Computed values

When TaLiN₂ (P3̄m1, no. 164) is calculated with r2SCAN, the volumetric mass density is 7.86 g cm⁻³, the energy relative to competing phases is 143 meV/atom and the E_coh is 5.91 eV/atom.

We ran r2SCAN on TaRhHg₂O₆ (R3, no. 146) and found that its volumetric mass density is 9.86 g cm⁻³ and its E_coh is 4.52 eV/atom.

When Rb2NaVO4 (Cmc21) is calculated with r2SCAN, the volumetric mass density is 3.40 g cm⁻³, the energy relative to competing phases is 50 meV/atom and the E_coh is 4.65 eV/atom.

We ran r2SCAN+rVV10 on Cu₂TlBr₃ (Cmc2₁, no. 36) and found that its volumetric mass density is 5.96 g cm⁻³ and its E_coh is 3.00 eV/atom.

When CuTi₅P₃ (Amm2, no. 38) is calculated with r2SCAN, the volumetric mass density is 5.18 g cm⁻³, the energy relative to competing phases is 36 meV/atom and the N(E_F) is 0.46 per eV per atom.

We ran r2SCAN+rVV10 on Cs2CuBr2Cl2 (I4/mmm) and found that its volumetric mass density is 4.23 g cm⁻³, its energy relative to competing phases is 24 meV/atom, its E_coh is 3.15 eV/atom and its N(E_F) is 0.12 per eV per atom.

We ran r2SCAN+rVV10 on ZrBr (P3m1, no. 156) and found that its volumetric mass density is 5.74 g cm⁻³, its energy relative to competing phases is 69 meV/atom, its E_coh is 4.84 eV/atom and its N(E_F) is 0.44 per eV per atom.

When NaB₃O₅ (Cc, no. 9) is calculated with PBE, the volumetric mass density is 1.88 g cm⁻³ and the E_coh is 6.30 eV/atom. When (Na2O)0.25(B2O3)0.75 (alloy, amorphous) is measured, the density is 2.266 g/cm³ (annealed glass, batch composition, Archimedes in kerosene).

When Fe5Be2P (I4/mmm) is calculated with r2SCAN, the volumetric mass density is 6.51 g cm⁻³, the energy relative to competing phases is 161 meV/atom, the E_coh is 4.35 eV/atom and the N(E_F) is 0.49 per eV per atom.

We ran BEEF-vdW on AlMoMn₂ (Fm3̄m, no. 225) and found that its volumetric mass density is 7.53 g cm⁻³ and its N(E_F) is 0.75 per eV per atom.

When Mo₆LiS₈ (R3̄, no. 148) is calculated with r2SCAN, the volumetric mass density is 5.10 g cm⁻³, the energy relative to competing phases is 27 meV/atom, the E_coh is 4.82 eV/atom and the N(E_F) is 0.52 per eV per atom.

When AuRbCl₄ (I4/mcm, no. 140) is calculated with r2SCAN+rVV10, the volumetric mass density is 3.87 g cm⁻³, the energy relative to competing phases is 44 meV/atom and the E_coh is 2.79 eV/atom. Measurements on AuRbCl4 (C2/c) find a density of 4.02 g/cm³ (pycnometry).

We ran r2SCAN on SnLi₂SeS₂ (Cmc2₁, no. 36) and found that its volumetric mass density is 3.25 g cm⁻³, its energy relative to competing phases is 2 meV/atom and its E_coh is 3.50 eV/atom.

We ran r2SCAN on LiLaTiO4 (Ama2) and found that its volumetric mass density is 4.61 g cm⁻³ and its E_coh is 6.34 eV/atom.

We ran r2SCAN on SiAs₂ (P4̄2m, no. 111) and found that its volumetric mass density is 4.43 g cm⁻³, its energy relative to competing phases is 146 meV/atom, its E_coh is 3.44 eV/atom and its N(E_F) is 0.24 per eV per atom. When SiAs2 (Pbam) is measured, the density is 4.3 g/cm³.

When cubic Laves phase Al₂La is calculated with PBE, the volumetric mass density is 4.74 g cm⁻³, the energy relative to competing phases is -61 meV/atom, the E_coh is 4.19 eV/atom and the N(E_F) is 0.69 per eV per atom. In the lab, Al2La (Fd-3m) shows a density of 4.74 g/cm³ (X-ray density).

When GeTa₂MoO₁₀ (Cm, no. 8) is calculated with r2SCAN, the volumetric mass density is 4.87 g cm⁻³ and the E_coh is 6.34 eV/atom.

We ran PBE on NaGeN (P6₃mc, no. 186) and found that its volumetric mass density is 4.14 g cm⁻³, its energy relative to competing phases is 30 meV/atom and its E_coh is 3.49 eV/atom.

We ran r2SCAN+rVV10 on Ag2NiCl6 (C2/m) and found that its volumetric mass density is 4.05 g cm⁻³, its energy relative to competing phases is 27 meV/atom and its E_coh is 2.86 eV/atom.

When FeLaH₃ (Pm3̄m, no. 221) is calculated with r2SCAN, the volumetric mass density is 6.39 g cm⁻³, the E_coh is 3.49 eV/atom and the N(E_F) is 0.048 per eV per atom.

We ran r2SCAN on Be₂CuEu₃Ge₃ (P6̄m2, no. 187) and found that its volumetric mass density is 6.72 g cm⁻³, its energy relative to competing phases is 47 meV/atom, its E_coh is 3.84 eV/atom and its N(E_F) is 0.84 per eV per atom.

When rock-salt MgSe is calculated with PBE, the volumetric mass density is 4.10 g cm⁻³, the energy relative to competing phases is 20 meV/atom and the E_coh is 3.30 eV/atom. As measured, MgSe (Fm-3m) has a density of 4.2 g/cm³ (rock salt). As measured, MgSe (phase not stated) has a cohesive energy of 662 kJ/mol (heats of formation).

When Al₃Mn₂Si₂ (I4/mmm, no. 139) is calculated with r2SCAN, the volumetric mass density is 4.71 g cm⁻³, the E_coh is 3.97 eV/atom and the N(E_F) is 0.326 per eV per atom.

We ran r2SCAN on Zn(OH)₂·3H₂O (P1, no. 1) and found that its volumetric mass density is 2.39 g cm⁻³, its energy relative to competing phases is 31 meV/atom and its E_coh is 3.55 eV/atom.